First-principles data

BiIn2O3F3 (P21212), (001) surface by r2SCAN+rVV10 => IP 6.80 eV
hexagonal Al3BC (11-20) (No. 185) by r2SCAN meta-GGA => IP 3.83 eV
monoclinic Be2MgTe5Zn2 (20-1) (No. 5) by r2SCAN meta-GGA => IP 5.60 eV
trigonal B3NNa (0001) (No. 164) by r2SCAN meta-GGA => IP 1.14 eV
Na2O (Fm-3m), (111) surface by r2SCAN meta-GGA => IP 3.16 eV
monoclinic Se2SnSr (010) (No. 14) by r2SCAN+rVV10 => IP 4.10 eV
CuAl3PN5 (C2221), (011) surface by r2SCAN+rVV10 => IP 4.49 eV
cubic Ba2CaH6 (111) (No. 225) by r2SCAN meta-GGA => IP 4.55 eV
tetragonal AlCuO2 (110) (No. 92) by r2SCAN meta-GGA => IP 5.74 eV
AcAs (Fm-3m), (100) surface by r2SCAN meta-GGA => IP 3.69 eV
CuScSi2O6 (C2/c), (110) surface by r2SCAN meta-GGA => IP 6.58 eV
orthorhombic Hf2N5ScZr (130) (No. 63) by r2SCAN meta-GGA => IP 3.74 eV
orthorhombic Nb2O5 (001) (No. 59) by r2SCAN meta-GGA => IP 9.00 eV [measured: Nb2O5 (phase not stated): ionisation energy = 7.79 eV]
monoclinic Na2O7W2 (010) (No. 14) by r2SCAN meta-GGA => IP 6.94 eV
monoclinic Ge2O7Tb2 (110) (No. 12) by r2SCAN meta-GGA (remark: 4f levels left out) => IP 6.73 eV
cubic Ag3AsO4 (110) (No. 218) by r2SCAN meta-GGA => IP 5.62 eV